GGA-PBEsol run on α-cristobalite SiO2(101) with 4.9 single silanols per nm², band of the Si-O stretch of OH bonded to Si (mixed with the bend of OH bonded to Si; motion of the slab's own bonds; 5 modes per cell) at the reacting site before the step O-H* + Ir(EtCp)(cod) → O-Ir(cod)* + EtCpH (cod = 1,5-cyclooctadiene), 1.6 nm² cell (remark: not checked against measurements) finished: IR intensity per cell from the dynamic dipole normal to the surface = 300 km/mol